Compound & Symmetry & System & Method & Remark & Result \\
\hline
NaHSe (sodium hydrogen selenide) & P4/nmm, tetragonal & - & HSE06+D3(BJ) & - & optical reflectivity at a wavelength of 589 nm 9.903 %; n(589 nm) 1.918; extinction coefficient at 589 nm 0.000; n(193 nm) 2.477; extinction coefficient at 193 nm 0.855 \\
SrYMg4Co2 & Amm2 & - & r2SCAN & doubtful: a missing or small moment may come from starting with too little spin, or none & mean density of states in a window of roughly ±0.2 eV centred on E$_{F}$ 0.781 states/eV per atom \\
WCu3 & Fm-3m & -3.6% biaxial strain in the (001) plane, other dimensions held & r2SCAN & - & nearest-neighbor distance averaged over all atoms 2.478 Å; shortest Cu nearest-neighbour distance 2.478 Å; maximum first-shell bond length around copper 2.478 Å \\
Cs$_{2}$LiCrH$_{6}$ & P-3m1, trigonal & ferromagnetic (10-10) planes stacked antiferromagnetically & ωB97X & - & total magnetic moment per atom 0.00 Bohr magnetons per atom \\
ordered Hf$_{0.25}$Zr$_{0.75}$Se$_{3}$ & Cm, monoclinic & -1.5% uniaxial deformation along [010] & rVV10 & - & total energy per atom referenced to zero strain 2.002 meV/atom; uniaxial normal stress (compression negative) -1.740 GPa \\
Zr$_{2}$NiSi$_{3}$ & Fmmm, orthorhombic & - & PBEsol & - & mean density of states in a window of roughly ±0.4 eV centred on E$_{F}$ 0.282 states/eV per atom \\
tetragonal lead titanate & P4mm, tetragonal & [110], [001] shear strain component = +2.25% & HISS & - & theoretical minimum direct energy gap 4.474 eV; directionally averaged hole effective mass (harmonic mean) 0.546 m_e \\
Sc$_{2}$GeTe$_{4}$ & C2/m, monoclinic & - & SCAN0 & - & theoretical minimum direct energy gap 2.037 eV \\
ordered Ga$_{0.5}$Al$_{0.5}$Te & P-6m2, hexagonal & - & rev-vdW-DF2 & - & theoretical minimum direct energy gap 0.804 eV \\
BaZrTiO$_{5}$ & C2/c, monoclinic & - & r2SCAN & doubtful & electron effective mass m* 1.08 m_e \\
La2NiCuGe2 & P-6m2 & - & PET-OMat-S (machine-learned potential) & - & volume per atom 21.8 Å³ per atom \\
Ca$_{6}$W$_{2}$N$_{6}$O & R-3, rhombohedral & P = 6 GPa & r2SCAN & - & volume per atom 15.3 Å³ per atom \\